{"formula": "bare Ni(111)", "case": "ordered monolayer of the phosphonic acid C18H39O3P (R-PO(OH)2 → RPO3H* + ½ H2, R = octadecyl), 4.81 molecules per nm², 1 per cell", "xc": "BEEF-vdW on rev-vdW-DF2 geometries", "remark": "not checked against measurements", "average reaction energy per adsorbate (uncoated surface and gas as reference, negative = favourable) [eV]": -2.08, "surface work function prior to functionalisation [eV]": 5.27}
{"formula": "unmodified tantalum (110)", "case": "ordered monolayer of the alkyne C12H5F17 (R-C≡CH → RCC* + ½ H2, R = 1H,1H,2H,2H-perfluorodecyl), Γ = 3.26 molecules nm⁻², 1/cell", "xc": "r2SCAN+rVV10 on rev-vdW-DF2 geometries", "remark": "not checked against measurements", "average reaction energy per adsorbate (uncoated surface and gas as reference, negative = favourable) [eV]": -5.22, "surface work function prior to functionalisation [eV]": 4.99}
{"formula": "clean wurtzite ZnO(10-10)", "case": "ordered monolayer of the amine C4H11N (R-NH2 → RNH2*, R = butyl), Γ = 3.98 molecules nm⁻², 2/cell", "xc": "optB88-vdW on rev-vdW-DF2 geometries", "remark": "not checked against measurements", "average reaction energy per adsorbate (uncoated surface and gas as reference, negative = favourable) [eV]": -1.81}
{"formula": "unmodified titanium (0001)", "case": "ordered monolayer of the phosphonic acid C4H11O3P (R-PO(OH)2 → RPO3H* + ½ H2, R = butyl), Γ = 3.37 molecules nm⁻², 1/cell", "xc": "rev-vdW-DF2", "remark": "not checked against measurements; r2SCAN+rVV10's magnetism here may be an artefact; a packing that reacted further is lower, so the layer may not last; without spin, though the layer may be magnetic", "average reaction energy per adsorbate (uncoated surface and gas as reference, negative = favourable) [eV]": -4.14, "grafting energy per unit area from the vapour onto the ungrafted surface (negative = favourable) [eV/nm²]": -14.0}
{"formula": "unmodified tungsten (110)", "case": "ordered monolayer of the phosphonic acid C7H9O3P (R-PO(OH)2 → RPO3H* + ½ H2, R = benzyl), Γ = 3.54 molecules nm⁻², 1/cell", "xc": "r2SCAN+rVV10 on rev-vdW-DF2 geometries", "remark": "not checked against measurements", "average reaction energy per adsorbate (uncoated surface and gas as reference, negative = favourable) [eV]": -3.32, "surface work function prior to functionalisation [eV]": 5.02}
{"formula": "clean Ta-terminated θ-TaN(0001)", "case": "ordered monolayer of the thiol C8H18S (R-SH → RS* + ½ H2, R = octyl), Γ = 4.48 molecules nm⁻², 1/cell", "xc": "optB88-vdW on rev-vdW-DF2 geometries", "remark": "not checked against measurements; the uncoated surface has a lower, rebuilt form", "average reaction energy per adsorbate (uncoated surface and gas as reference, negative = favourable) [eV]": -3.74}
{"formula": "unmodified silver (111)", "case": "ordered monolayer of the alkyne C8H6 (R-C≡CH → RCC* + ½ H2, R = phenyl), Γ = 4.63 molecules nm⁻², 2/cell", "xc": "BEEF-vdW on rev-vdW-DF2 geometries", "remark": "not checked against measurements", "average reaction energy per adsorbate (uncoated surface and gas as reference, negative = favourable) [eV]": -0.05, "surface work function prior to functionalisation [eV]": 4.65}
{"formula": "clean β-Ga2O3 (010) surface", "case": "ordered monolayer of the phosphonic acid C8H19O3P (R-PO(OH)2 → RPO3H* + H*, R = octyl, H* on a surface anion), Γ = 2.91 molecules nm⁻², 2/cell", "xc": "optB88-vdW on rev-vdW-DF2 geometries", "remark": "not checked against measurements; the uncoated surface has a lower, rebuilt form; protons moved, so the layer isn't quite the equation's product; includes a rearrangement of the surface", "average reaction energy per adsorbate (uncoated surface and gas as reference, negative = favourable) [eV]": -4.71}
{"formula": "bare AlN(10-10) surface", "case": "ordered monolayer of the phosphonic acid C11H23O3P (R-PO(OH)2 → RPO3H* + H*, R = undec-10-enyl, H* on a surface anion), Γ = 4.32 molecules nm⁻², 2/cell", "xc": "rev-vdW-DF2", "remark": "not checked against measurements; protons moved, so the layer isn't quite the equation's product; the molecules pull a cation off the surface, and may etch it", "average reaction energy per adsorbate (uncoated surface and gas as reference, negative = favourable) [eV]": -6.37, "grafting energy per unit area from the vapour onto the ungrafted surface (negative = favourable) [eV/nm²]": -27.5}
{"formula": "bare MgO(100) surface", "case": "ordered monolayer of the amine C8H19N (R-NH2 → RNH2*, R = octyl), Γ = 4.55 molecules nm⁻², 2/cell", "xc": "BEEF-vdW on rev-vdW-DF2 geometries", "remark": "not checked against measurements", "average reaction energy per adsorbate (uncoated surface and gas as reference, negative = favourable) [eV]": -0.92}
{"formula": "unmodified copper (110)", "case": "ordered monolayer of the carboxylic acid C19H38O2 (R-COOH → RCOO* + ½ H2, R = octadecyl), Γ = 4.46 molecules nm⁻², 2/cell", "xc": "rev-vdW-DF2", "remark": "not checked against measurements; a thicker slab binds a little more weakly", "average reaction energy per adsorbate (uncoated surface and gas as reference, negative = favourable) [eV]": -2.64, "grafting energy per unit area from the vapour onto the ungrafted surface (negative = favourable) [eV/nm²]": -11.8}
{"formula": "unmodified rhodium (111)", "case": "ordered monolayer of the phosphonic acid C12H11O3P (R-PO(OH)2 → RPO3H* + ½ H2, R = biphenyl-4-yl), Γ = 4.02 molecules nm⁻², 2/cell", "xc": "optB88-vdW on rev-vdW-DF2 geometries", "remark": "not checked against measurements", "average reaction energy per adsorbate (uncoated surface and gas as reference, negative = favourable) [eV]": -2.67}
{"formula": "bare RuAl(110) surface", "case": "ordered monolayer of the amine C4H11N (R-NH2 → RNH2*, R = butyl), Γ = 3.19 molecules nm⁻², 2/cell", "xc": "r2SCAN+rVV10 on rev-vdW-DF2 geometries", "remark": "not checked against measurements; r2SCAN+rVV10's magnetism here may be an artefact", "average reaction energy per adsorbate (uncoated surface and gas as reference, negative = favourable) [eV]": -1.47, "surface work function prior to functionalisation [eV]": 4.82}
{"formula": "hydroxylated rutile SnO2(110), with 4.7 terminal OH and 4.7 bridging OH per nm²", "case": "ordered monolayer of the silanetriol C6H8O3Si (O-H* + R-Si(OH)3 → O-Si(OH)2R* + H2O, R = phenyl), Γ = 4.66 molecules nm⁻², 2/cell", "xc": "rev-vdW-DF2", "remark": "not checked against measurements; sensitive to the slab's thickness; the silanes aren't cross-linked; includes a rearrangement of the surface", "average reaction energy per adsorbate (uncoated surface and gas as reference, negative = favourable) [eV]": -0.43, "grafting energy per unit area from the vapour onto the ungrafted surface (negative = favourable) [eV/nm²]": -2.0}
{"formula": "bare WC(0001), ending in W", "case": "ordered monolayer of the thiol C18H38S (R-SH → RS* + ½ H2, R = octadecyl), Γ = 3.9 molecules nm⁻², 2/cell", "xc": "BEEF-vdW on rev-vdW-DF2 geometries", "remark": "not checked against measurements", "average reaction energy per adsorbate (uncoated surface and gas as reference, negative = favourable) [eV]": -3.21, "surface work function prior to functionalisation [eV]": 5.11}
{"formula": "bare ZrN(100) surface", "case": "ordered monolayer of the amine C8H19N (R-NH2 → RNH2*, R = octyl), Γ = 3.18 molecules nm⁻², 1/cell", "xc": "rev-vdW-DF2", "remark": "not checked against measurements", "average reaction energy per adsorbate (uncoated surface and gas as reference, negative = favourable) [eV]": -1.59, "grafting energy per unit area from the vapour onto the ungrafted surface (negative = favourable) [eV/nm²]": -5.1, "surface work function prior to functionalisation [eV]": 2.73}
{"formula": "unmodified iridium (111)", "case": "ordered monolayer of the phosphonic acid C6H7O3P (R-PO(OH)2 → RPO3* + H2, R = phenyl), Γ = 5.24 molecules nm⁻², 2/cell", "xc": "r2SCAN+rVV10 on rev-vdW-DF2 geometries", "remark": "not checked against measurements; a thicker slab probably binds a little more strongly", "average reaction energy per adsorbate (uncoated surface and gas as reference, negative = favourable) [eV]": -1.62}
{"formula": "bare W2N(001) crystallizing in the tetragonal β-Mo2N type", "case": "ordered monolayer of the carboxylic acid C19H38O2 (R-COOH → RCOO* + ½ H2, R = octadecyl), Γ = 3.64 molecules nm⁻², 2/cell", "xc": "rev-vdW-DF2", "remark": "not checked against measurements; the uncoated surface has a lower, rebuilt form", "average reaction energy per adsorbate (uncoated surface and gas as reference, negative = favourable) [eV]": -4.20, "grafting energy per unit area from the vapour onto the ungrafted surface (negative = favourable) [eV/nm²]": -15.3}
{"formula": "unmodified aluminum (111)", "case": "ordered monolayer of the thiol C6HF5S (R-SH → RS* + ½ H2, R = pentafluorophenyl), Γ = 2.9 molecules nm⁻², 1/cell", "xc": "BEEF-vdW on rev-vdW-DF2 geometries", "remark": "not checked against measurements; a thicker slab binds a little more weakly", "average reaction energy per adsorbate (uncoated surface and gas as reference, negative = favourable) [eV]": -1.34}
{"formula": "unmodified ZrO2(-111) in the monoclinic phase", "case": "ordered monolayer of the phosphonic acid C11H25O4P (R-PO(OH)2 → RPO3H* + H*, R = 11-hydroxyundecyl, H* on a surface anion), Γ = 2.25 molecules nm⁻², 1/cell", "xc": "rev-vdW-DF2", "remark": "not checked against measurements; protons moved, so the layer isn't quite the equation's product", "average reaction energy per adsorbate (uncoated surface and gas as reference, negative = favourable) [eV]": -4.13, "grafting energy per unit area from the vapour onto the ungrafted surface (negative = favourable) [eV/nm²]": -9.3}
{"formula": "bare GaN(10-10)", "case": "ordered monolayer of C6H6O (R-OH → RO* + H*, R = phenyl, H* on a surface anion), 4.06 molecules per nm², 2 per cell", "xc": "r2SCAN+rVV10 on rev-vdW-DF2 geometries", "remark": "not checked against measurements", "average reaction energy per adsorbate (uncoated surface and gas as reference, negative = favourable) [eV]": -3.14}
{"formula": "hydroxylated α-Al2O3(0001) (15.3 bridging OH/nm²)", "case": "ordered monolayer of the aminosilane C15H33NSi (O-H* + R-SiMe2(NMe2) → O-SiMe2R* + HNMe2, R = undec-10-enyl), Γ = 3.41 molecules nm⁻², 2/cell", "xc": "BEEF-vdW on rev-vdW-DF2 geometries", "remark": "not checked against measurements", "average reaction energy per adsorbate (uncoated surface and gas as reference, negative = favourable) [eV]": 0.55}
{"formula": "bare Au(111)", "case": "ordered monolayer of the alcohol C8H18O (R-OH → RO* + ½ H2, R = octyl), 5.49 molecules per nm², 2 per cell", "xc": "BEEF-vdW on rev-vdW-DF2 geometries", "remark": "not checked against measurements; without the herringbone reconstruction", "average reaction energy per adsorbate (uncoated surface and gas as reference, negative = favourable) [eV]": 0.79, "surface work function prior to functionalisation [eV]": 5.37}
{"formula": "bare hexagonal La2O3(0001)", "case": "ordered monolayer of the phosphonic acid C12H27O3P (R-PO(OH)2 → RPO3H* + H*, R = dodecyl, H* on a surface anion), 3.74 molecules per nm², 2 per cell", "xc": "rev-vdW-DF2", "remark": "not checked against measurements; protons moved, so the layer isn't quite the equation's product; includes a rearrangement of the surface", "average reaction energy per adsorbate (uncoated surface and gas as reference, negative = favourable) [eV]": -4.39, "grafting energy per unit area from the vapour onto the ungrafted surface (negative = favourable) [eV/nm²]": -16.4}